DFT results

Crystal & Case & Functional & Remark & Electronic reaction energy [eV] & Reaction free energy with each gas at 1 bar (200 °C) [eV] & Reaction free energy with each gas at 1 bar (300 °C) [eV] & Reaction free energy with each gas at 1 bar (400 °C) [eV] \\
\hline
the reaction Ir(EtCp)(chd)(g) + 35/2 H2(g) → Ir(s) + 13 CH4(g) & chd: 1,3-cyclohexadiene & rev-vdW-DF2 & this method missed its lab check, putting depositions too far uphill & -14.19 & -9.39 & -8.92 & -8.39 \\
reaction 1/2 [RhCl(CO)2]2(g) + 1/6 B2H6(g) → Rh(s) + 1/3 BCl3(g) + 2 CO(g) + 1/2 H2(g) & - & rev-vdW-DF2 & this method missed its lab check, putting depositions too far uphill & 1.13 & -0.44 & -0.73 & -1.02 \\
reaction Ti(N(CH3)2)4(g) + 3 SiH3Cl(g) → TiSi2(s) + SiHCl3(g) + 4 CH3NCH2(g) + 6 H2(g) & - & rev-vdW-DF2 & this method missed its lab check, putting depositions too far uphill & 4.39 & -0.59 & -1.46 & -2.34 \\
reaction Co(iPr-amd)2(g) + 2 SiH2Cl2(g) → CoSi2(s) + 2 CH3CCH(g) + 4 CH3CN(g) + C2H4(g) + 5 H2(g) + 4 HCl(g) & iPr-amd: N,N'-diisopropylacetamidinate & rev-vdW-DF2 & this method missed its lab check, putting depositions too far uphill & 11.77 & 0.87 & -1.04 & -2.95 \\
reaction RhF6(g) + Al(CH3)3(g) + 3 H2(g) → RhAl(s) + 3 CH3(g) + 6 HF(g) & - & rev-vdW-DF2 & this method missed its lab check, putting depositions too far uphill & -4.06 & -6.71 & -7.29 & -7.86 \\
the reaction Mo(CO)6(g) + 6 N2O(g) → Mo(s) + 6 CO2(g) + 6 N2(g) & - & optB88-vdW//rev-vdW-DF2 & this method missed its lab check, putting depositions too far uphill & -15.98 & -19.23 & -19.86 & -20.50 \\
reaction Ru(cod)(CO)3(g) + 22 O3(g) → Ru(s) + 8 CO2(g) + 3 CO(g) + 22 O2(g) + 6 H2O(g) & cod: 1,5-cyclooctadiene & optB88-vdW//rev-vdW-DF2 & this method missed its lab check, putting depositions too far uphill & -73.14 & -84.24 & -86.59 & -88.88 \\
the reaction 1/3 [CuCl]3(g) → Cu(s) + 1/2 Cl2(g) & - & optB88-vdW//rev-vdW-DF2 & this method missed its lab check, putting depositions too far uphill & 0.66 & 0.63 & 0.62 & 0.61 \\
reaction 6 Al(CH3)3(g) + 1/2 [ScCl3]2(g) → Al3Sc(s) + 3 AlCl(g) + 18 CH3(g) & - & r2SCAN+rVV10//rev-vdW-DF2 & this method missed its lab check, putting depositions too far uphill & 35.07 & 24.27 & 22.36 & 20.47 \\
reaction 2 Ni(tmeda)Cl2(g) + SiHCl3(g) + 3 H2(g) → Ni2Si(s) + 2 tmeda(g) + 7 HCl(g) & tmeda: tetramethylethylenediamine & optB88-vdW//rev-vdW-DF2 & this method missed its lab check, putting depositions too far uphill & 2.58 & -0.09 & -0.60 & -1.11 \\
reaction Ni(CH2CHCH2)2(g) + 3 Al(CH3)3(g) → NiAl3(s) + 15/2 C2H2(g) + 11 H2(g) & - & RPBE//rev-vdW-DF2 & this method missed its lab check, putting depositions too far uphill & 18.36 & 7.76 & 6.02 & 4.26 \\
reaction 5/2 [AlCl3]2(g) + TiF4(g) + 7/2 H2(g) → TiAl(s) + 4 AlCl2F(g) + 7 HCl(g) & - & r2SCAN+rVV10//rev-vdW-DF2 & this method missed its lab check, putting depositions too far uphill & 10.81 & 7.57 & 6.93 & 6.29 \\
reaction Nb(N(CH3)2)5(g) + 2 SiH4(g) → NbSi2(s) + 5 HCN(g) + 13/2 H2(g) + 5 CH4(g) & - & optB88-vdW//rev-vdW-DF2 & this method missed its lab check, putting depositions too far uphill & 5.35 & -4.97 & -6.83 & -8.69 \\
reaction 8/3 CoAl(s) + Co(acac)2(g) → 4/3 Al2O3(s) + 11/3 Co(s) + 13/2 C(s) + 7/2 CH4(g) & acac: acetylacetonate & r2SCAN+rVV10//rev-vdW-DF2 & this method missed its lab check, putting depositions too far uphill & -14.50 & -15.63 & -15.82 & -15.98 \\
reaction 53/3 CuAl2(s) + Cu(dmap)2(g) → 2/3 Al2O3(s) + 10/3 Al4C3(s) + 56/3 CuAl(s) + 2 AlN(s) + 12 H2(g) & dmap: 1-dimethylamino-2-propoxide & RPBE//rev-vdW-DF2 & this method missed its lab check, putting depositions too far uphill & -9.52 & -17.27 & -18.29 & -19.34 \\
reaction Mo(C6H6)2(g) + 2 SiH3CH3(g) → MoSi2(s) + 2 C6H6(g) + C2H2(g) + 5 H2(g) & - & r2SCAN+rVV10//rev-vdW-DF2 & this method missed its lab check, putting depositions too far uphill & 1.07 & -2.29 & -2.88 & -3.48 \\
reaction 1/2 Mo(s) + HI(g) → 1/2 MoI2(s) + 1/2 H2(g) & - & optB88-vdW//rev-vdW-DF2 & not checked against measurements & -1.03 & -0.55 & -0.46 & -0.37 \\
reaction 2 Rh(CH2CHCH2)(CO)2(g) + 9 AlH(CH3)2(g) → Rh2Al9(s) + 3 C2H2(g) + 4 CO(g) + 2 H2(g) + 9 CH3(g) + 9 CH4(g) & - & RPBE//rev-vdW-DF2 & this method missed its lab check, putting depositions too far uphill & 8.65 & -0.18 & -1.89 & -3.57 \\
reaction 3 Pt(CH2CHCH2)2(g) + SiH2Cl2(g) → Pt3Si(s) + 3 CH3CHCH2(g) + 3/2 C2H4(g) + 3 C2H2(g) + 2 HCl(g) & - & r2SCAN+rVV10//rev-vdW-DF2 & this method missed its lab check, putting depositions too far uphill & 2.42 & -2.20 & -3.09 & -3.97 \\
PtSi(s) formation via Pt(CH₂CHCH₂)₂(g) + 1/2 Si₂H₆(g) → PtSi(s) + 2 CH₃CHCH₂(g) + 1/2 H₂(g) & - & RPBE//rev-vdW-DF2 & this method missed its lab check, putting depositions too far uphill & -3.06 & -3.70 & -3.85 & -4.00 \\
the reaction Al(CH3CH(CH2)CH3)3(g) + Co(Me-amd)2(g) → CoAl(s) + CH3CH(CH3)CH3(g) + 2 CH3C(CH2)CH3(g) + 1/4 CH3CCH(g) + 13/4 CH3CN(g) + 3/4 HCN(g) + 15/4 H2(g) & Me-amd: N,N'-dimethylacetamidinate & optB88-vdW//rev-vdW-DF2 & this method missed its lab check, putting depositions too far uphill & 3.51 & -3.64 & -4.89 & -6.13 \\
reaction Ta(N(CH3)2)5(g) + 4 SiH2I2(g) → TaSi2(s) + 2 SiI4(g) + 5 HCN(g) + 13/2 H2(g) + 5 CH4(g) & - & optB88-vdW//rev-vdW-DF2 & this method missed its lab check, putting depositions too far uphill & 6.06 & -4.00 & -5.80 & -7.60 \\
gas-to-solid reaction forming one WSi₂(s) from WCl₆(g) and 10 SiH₃Cl(g), with 8 SiCl₂(g) and 15 H₂(g) as by-products & - & r2SCAN+rVV10//rev-vdW-DF2 & this method missed its lab check, putting depositions too far uphill & 8.38 & 0.27 & -1.23 & -2.75 \\
reaction Cu(P(CH3)3)Cp(g) + 9/2 [AlH(CH3)2]2(g) → CuAl2(s) + AlCp(g) + 6 Al(CH3)3(g) + P(CH3)3(g) + 9/2 H2(g) & - & optB88-vdW//rev-vdW-DF2 & this method missed its lab check, putting depositions too far uphill & 3.23 & -1.83 & -2.79 & -3.74 \\